Crystal & Symmetry & System & Method & Remark & Result \\
\hline
Ge_W in a-Ru$_{46}$W$_{28}$N$_{26}$ & - & averaged over sites & r²SCAN & not checked against measurements; a learned potential made the glass; some hops end in hardly any well; only 2 sites gave a value; sites were chosen for an easy hop of the host's atom & ΔE‡ for the hop into a neighboring W vacancy 0.55 eV \\
amorphous multicomponent oxide with In, Ga and Zn cations in a mole ratio of 5:1:6 & - & O atom (bonded to 1 In, 1 Ga and 2 Zn; 2.30 Å from the defect) at interstitial H (charge -1; as a hydroxyl; nearest metals Zn at 2.4 Å, Zn at 2.4 Å, Zn at 2.4 Å, Ga at 2.6 Å and In at 2.7 Å) & r²SCAN & such values missed their lab check; a learned potential made the glass; it may ionize in a larger cell; metals trap two of the electrons, and in HSE06 such forms are almost never as stable as charge +1; includes a lasting rearrangement of the glass & ¹⁷O C_Q -2.10 MHz; quadrupole asymmetry parameter η 0.22 \\
surface step cyclo[CH(SiI$_{3}$)CHCHCHCH]* → (Cp)* + SiI$_{3}$* on the Si-terminated ZrSi$_{2}$(021) surface (axes c < a < b) & - & - & r2SCAN+rVV10//rev-vdW-DF2 & not checked against measurements & reaction energy relative to isolated adsorbed species, without coadsorbate interactions -0.56 eV \\
the reaction Ir(CH2CHCH2)(CO)3(g) + 3 O2(g) → Ir(s) + 3 CO2(g) + 3 CO(g) + 5/2 H2(g) & - & - & RPBE//rev-vdW-DF2 & this method missed its lab check, putting depositions too far uphill & electronic energy of reaction -9.88 eV; free energy of reaction, ΔG$_{r}$, at 200 °C and a partial pressure of 1 bar for each gas -13.01 eV; free energy of reaction, ΔG$_{r}$, at 300 °C and a partial pressure of 1 bar for each gas -13.56 eV; free energy of reaction, ΔG$_{r}$, at 400 °C and a partial pressure of 1 bar for each gas -14.11 eV \\
a-Ga$_{2}$O$_{3}$ & - & Ga atom (bonded to 4 O; 3.34 Å from the defect) at interstitial H (charge -1; as H on metal; nearest metals Ga at 1.7 Å, Ga at 1.9 Å, Ga at 2.8 Å, Ga at 3.2 Å and Ga at 3.3 Å) & r²SCAN & not checked against measurements; a learned potential made the glass; usually not the lowest form at this charge; without the cell's charged background, about 0.2 eV higher per unit of positive charge; with the core hole its sign may differ & Ga 1s BE shift (initial state only) vs. mean Ga BE of the defect-free film 0.35 eV; initial-state contribution to the Ga 1s binding energy shift, referenced to the same atom with no defect present -0.14 eV \\
densified SiO$_{2}$ glass & - & reaction Si-O + NH3 → Si-NH2 + H-O of one molecule with one Si-O bond, attack on the Si of an SiO4 unit at one 1.64 Å bond chosen for a low saddle point, leaving O shared by 2 Si with a bridging angle of 122° & r2SCAN+rVV10 & this method missed its lab check on reaction energies; the glass is a bond-switching model & Δ$_{r}$E relative to the infinitely separated molecule and glass, negative if exoergic -0.05 eV \\
near-interfacial germanium vacancy in a SiO$_{2}$/Si$_{0.5}$Ge$_{0.5}$ heterostructure ((001) orientation, Si$_{0.5}$Ge$_{0.5}$ strained to match Si) & - & at a depth of 3.7 Å in the Si$_{0.5}$Ge$_{0.5}$ from interface 1, with 1 Ge + 3 Si as nearest neighbors & HSE06 & one site in one model; shallow levels aren't counted & lowest-energy charge state with the Fermi level at the Si$_{0.5}$Ge$_{0.5}$ valence band edge 0.00 e; charge state with the lowest formation energy for E$_{F}$ at the CBM of Si$_{0.5}$Ge$_{0.5}$ -2 e \\
HfZrO$_{4}$ (HZO) & Pc & Al atom occupying a Hf lattice site paired with a N atom occupying an O lattice site, polar orthorhombic phase, Hf and Zr in alternate (001) planes, charge -1, spin 1/2, on the O site with 2 Hf and 1 Zr at a mean 2.11 Å, about C1 symmetry, nucleus: Zr with 6 O at 2.01 to 2.34 Å and 1 N at 2.25 Å, 2.25 Å from the atom with the most spin & PBEsol on HSE06 geometries & this charge is never the stable one & quadrupolar coupling constant of ⁹¹Zr 25.4 MHz; Voronoi atomic spin population ρ -0.002 electrons \\
GaN (gallium nitride) & - & Mn atom occupying a Ga lattice site paired with a Sc atom occupying a Ga lattice site, charge +1, spin 3/2, about Cs symmetry, nucleus: Ga with 4 N at 1.93 to 1.98 Å, 3.25 Å from the atom with the most spin, mean of 2 alike & HSE06 & the isotropic part lacks core polarization & gallium-69 hyperfine parameter along the principal axis of weakest coupling 9.77 MHz; intermediate-magnitude principal value of the ⁶⁹Ga hyperfine tensor 10.4 MHz; principal value of A(⁶⁹Ga) with the greatest magnitude 12.0 MHz \\
GeH$_{4}$/(2×1)-O/W(110) with half a monolayer of threefold-site O & - & coverage 0.88 per nm², reacted: split into GeH3 (on W) and H (on W), 1 Ge-H bond opened & r2SCAN+rVV10 & not checked against measurements; other products may be lower & E$_{ads}$ for reactive adsorption from the gas phase (negative if exothermic) -1.70 eV \\
Nb$_{3}$Al (triniobium aluminide) & Pm-3n & freestanding [100]-oriented nanowire, 0.59 nm in diameter,, 8-atom Al$_{2}$Nb$_{6}$ repeat unit & RPBE on rescaled r2SCAN geometries & functionals differ widely on its moments & maximum atomic magnetic moment 0.25 Bohr magnetons; lowest signed atom-resolved magnetic moment (positive along the largest moment) -0.02 Bohr magnetons; net magnetic moment per 8-atom cell (sum of atomic moments) 0.50 Bohr magnetons \\
amorphous In-Ga oxide (In:Ga = 1:1) & - & O atom (bonded to 1 In and 3 Ga; 3.38 Å from the defect) at an O vacancy holding two H (charge 0; as two H on metals; the missing O was bonded to 3 In and 1 Ga; nearest metals In at 1.9 Å, In at 2.1 Å, Ga at 2.4 Å, In at 2.5 Å and In at 3.9 Å) & r²SCAN & not checked against measurements; a learned potential made the glass; with the core hole its sign may differ & O 1s BE shift (initial state only) vs. mean O BE of the defect-free film -0.17 eV; initial-state contribution to the O 1s binding energy shift, referenced to the same atom with no defect present 0.08 eV \\